Calculations on cleavage through a sheet of Rh on Cu sites in the (100) plane of Cu (space group Fm-3m) (3.92 Rh per nm² or 1 per 4 primitive cells of the plane, neutral cell, cut between atomic planes 1.79 Å apart) with PBEsol on rescaled r2SCAN geometries (remark: not checked against measurements) yield a change in unrelaxed cleavage energy per Rh atom with respect to the pristine crystal of 0.44 eV, a maximum traction under rigid separation (estimated at the r2SCAN peak-traction opening) of 27.1 GPa and a relative change in cohesive strength vs. the pure crystal (estimated at the r2SCAN peak-stress separation) of 8.8 %.